First-principles data

Crystal, Case, Functional, Remark, Number of s electrons gained within the atom's sphere on introducing the defect
low-density non-crystalline InGaZnO4 (mass density 5.24 g/cm³), "Zn atom (with a share of the trapped electrons; neighbours O at 1.92, 1.93 and 2.37 Å; nearest metal Ga at 2.41 Å; 1.9 Å from the defect) at an O vacancy (charge 0; the missing O was bonded to 2 Ga and 1 Zn; nearest metals Ga at 1.7 Å, Ga at 1.8 Å, Zn at 1.9 Å, Zn at 2.9 Å and Zn at 3.6 Å)", DFT-r2SCAN, a learned potential made the glass, 0.06